Within r²SCAN, urusovite CuAlO(AsO4) is found to have an AFM–PM transition temperature TN of 4.1 K.

Within r2SCAN+rVV10, rhombohedral SnP2Se6 (space group R3) is found to have a root-mean-square displacement of Sn along one axis at 0 K of 0.041 Å, a root-mean-square displacement of P along one axis at 0 K of 0.047 Å and a root-mean-square displacement of Se along one axis at 0 K of 0.048 Å.

Within r2SCAN+SOC, monoclinic cobalt manganese sulfide (Co4MnS8) (space group C2/m) is found to have a Mn orbital magnetic moment (spin quantization axis along b) of 0.009 Bohr magnetons and an orbital moment of Mn with magnetisation in the [0.28 0 1] direction of 0.009 Bohr magnetons.

Within r2SCAN+SOC, FrK2CoO2 (space group I4/mmm) is found to have a cobalt orbital moment m_orb for S ∥ c of 0.033 Bohr magnetons, an oxygen orbital moment m_orb for S ∥ c of 0.000 Bohr magnetons and an orbital moment of O for a-axis magnetisation of 0.002 Bohr magnetons.

Interstitial H in Cu2HgSiTe3S (space group Cm) was studied in HSE06, where its trap level Et − Ev (+1/-1) equals 0.52 eV and its trap depth Ec − Et (+1/-1) equals 0.26 eV.

tetragonal ordered Sr2Cd0.5Zn0.5 (space group P4/mmm) was studied in r²SCAN, where its magnetic moment equals 0.0 Bohr magnetons per atom.

tetragonal Ba-Ca-Zn compound Ba2Ca2Zn (space group I4/mmm) was studied in r²SCAN, where its abs(CQ) for Ca equals 0.202 MHz and its highest Ca NQR frequency equals 0.043 MHz.

tetragonal Hf-Fe-Ir compound Hf2FeIr (space group P4/mmm) was studied in r2SCAN+SOC, where its magnetocrystalline anisotropy constant equals 0.078 MJ/m³ and its magneto-crystalline anisotropy energy E_MCA equals 0.032 meV per magnetic atom.